DFT results

We ran r2SCAN meta-GGA on a neutral H interstitial in HfPtGe [Pnma] (24-atom cell, from the pure elements) and found that its formation energy is 0.6 eV.